DFT results

amorphous mixed oxide of indium, gallium and zinc in the atomic proportions 3:1:2, H that isn't a hydroxyl's at an O vacancy holding one H (charge 0; with one electron trapped on metals) / HSE06 on r2SCAN geometries (remark: not checked against measurements; a learned potential made the glass; such forms are almost never the stable ones; most sites may ionize in a larger cell) / isotropic ¹H hyperfine coupling (mean over 7 sites): 74 MHz / isotropic ¹H hyperfine coupling (lowest of 7 sites): 17 MHz / isotropic ¹H hyperfine coupling (highest of 7 sites): 108 MHz / scatter (1σ) of the isotropic ¹H hyperfine coupling (over 7 sites): 33 MHz
low-density a-InGaZnO4 model with ρ = 4.75 g·cm⁻³, H atom (neighbours In at 1.84 Å (which has 4 O), Zn at 1.85 Å (4 O); nearest O at 2.60 and 2.61 Å) at an O vacancy holding one H (charge 0; as H on metal; the missing O was bonded to 2 In and 1 Zn; nearest metals In at 2.1 Å, Zn at 2.5 Å, In at 2.5 Å, Zn at 2.6 Å and Zn at 3.7 Å) / LAK on r2SCAN geometries (remark: not checked against measurements; a learned potential made the glass; this form is never the stable one in HSE06) / isotropic ¹H hyperfine coupling: 50.1 MHz / principal ¹H hyperfine value (smallest in size): 46.1 MHz / principal ¹H hyperfine value (middle in size): 46.6 MHz / principal ¹H hyperfine value (largest in size): 57.6 MHz
amorphous Ga-Zn mixed oxide with a molar Ga-to-Zn ratio of 5:1, H atom (neighbours Ga at 1.54 Å (which has 3 O), Zn at 2.23 Å (4 O); nearest O at 2.63 and 2.66 Å) at an O vacancy holding one H (charge 0; as H on metal; the missing O was bonded to 2 Ga and 1 Zn; nearest metals Ga at 1.6 Å, Zn at 2.1 Å, Ga at 2.8 Å, Ga at 3.1 Å and Ga at 3.2 Å) / HSE06 on r2SCAN geometries (remark: not checked against measurements; a learned potential made the glass; this form is never the stable one in HSE06) / isotropic ¹H hyperfine coupling: 4.7 MHz / principal ¹H hyperfine value (smallest in size): 3.5 MHz / principal ¹H hyperfine value (middle in size): 3.9 MHz / principal ¹H hyperfine value (largest in size): 6.7 MHz
amorphous Ga-Zn mixed oxide with a molar Ga-to-Zn ratio of 1:2, H atom (neighbours Zn at 1.65 Å (which has 3 O), Zn at 1.71 Å (3 O); nearest O at 2.91 and 2.96 Å) at an O vacancy holding one H (charge 0; as H on metal; the missing O was bonded to 1 Ga and 2 Zn; nearest metals Zn at 1.7 Å, Ga at 1.9 Å, Zn at 2.3 Å, Zn at 3.2 Å and Zn at 3.4 Å) / DFT (r2SCAN) (remark: not checked against measurements; a learned potential made the glass; it may ionize in a larger cell; this form is never the stable one in HSE06) / isotropic ¹H hyperfine coupling: 163 MHz / principal ¹H hyperfine value (smallest in size): 159 MHz / principal ¹H hyperfine value (middle in size): 161 MHz / principal ¹H hyperfine value (largest in size): 169 MHz
amorphous Ga-Zn oxide (Ga:Zn = 1:1), H atom (neighbours Zn at 1.62 Å (which has 3 O), Zn at 1.70 Å (3 O); nearest O at 2.59 and 2.84 Å) at an O vacancy holding one H (charge 0; as H on metal; the missing O was bonded to 1 Ga and 2 Zn; nearest metals Zn at 1.6 Å, Ga at 1.9 Å, Zn at 1.9 Å, Ga at 3.3 Å and Ga at 3.4 Å) / HSE06 on r2SCAN geometries (remark: not checked against measurements; a learned potential made the glass; this form is never the stable one in HSE06) / isotropic ¹H hyperfine coupling: 156 MHz / principal ¹H hyperfine value (smallest in size): 152 MHz / principal ¹H hyperfine value (middle in size): 153 MHz / principal ¹H hyperfine value (largest in size): 163 MHz
amorphous mixed oxide of indium, gallium and zinc in the atomic proportions 1:3:6, H atom (neighbours Ga at 1.59 Å (which has 3 O), Zn at 1.72 Å (4 O); nearest O at 2.29 and 2.48 Å) at an O vacancy with one H 4.0 Å away (charge 0; as H on metal; the missing O was bonded to 1 Ga and 3 Zn; the metals nearest to the vacant site are Zn at 1.6 Å, Zn at 1.7 Å, Zn at 1.8 Å, Zn at 3.5 Å and Zn at 3.5 Å) / LAK on r2SCAN geometries (remark: not checked against measurements; a learned potential made the glass; this form is never the stable one in HSE06) / isotropic ¹H hyperfine coupling: 13.9 MHz / principal ¹H hyperfine value (smallest in size): 12.4 MHz / principal ¹H hyperfine value (middle in size): 12.7 MHz / principal ¹H hyperfine value (largest in size): 16.5 MHz
amorphous In-Zn mixed oxide with a molar In-to-Zn ratio of 1:5, H atom (neighbours Zn at 1.69 Å (which has 3 O), Zn at 1.74 Å (3 O), Zn at 1.75 Å (3 O); nearest O at 2.36 and 2.52 Å) at an O vacancy with one H 3.3 Å away (charge 0; as H on metal; the missing O was bonded to 4 Zn; the metals nearest to the vacant site are In at 1.8 Å, Zn at 2.0 Å, Zn at 2.1 Å, In at 2.5 Å and Zn at 3.4 Å) / DFT (r2SCAN) (remark: not checked against measurements; a learned potential made the glass; it may ionize in a larger cell; this form is never the stable one in HSE06) / isotropic ¹H hyperfine coupling: 3.3 MHz / principal ¹H hyperfine value (smallest in size): 2.4 MHz / principal ¹H hyperfine value (middle in size): 2.6 MHz / principal ¹H hyperfine value (largest in size): 5.0 MHz
amorphous In-Ga mixed oxide with a molar In-to-Ga ratio of 2:1, H that isn't a hydroxyl's at an O vacancy holding one H (charge 0; with one electron trapped on metals) / DFT (r2SCAN) (remark: not checked against measurements; a learned potential made the glass; such forms are almost never the stable ones; most sites may ionize in a larger cell; some sites aren't minima in HSE06; some sites have a separate and much higher structure than the next lower charge's) / isotropic ¹H hyperfine coupling (mean over 6 sites): 52 MHz / isotropic ¹H hyperfine coupling (lowest of 6 sites): 25 MHz / isotropic ¹H hyperfine coupling (highest of 6 sites): 108 MHz / scatter (1σ) of the isotropic ¹H hyperfine coupling (over 6 sites): 36 MHz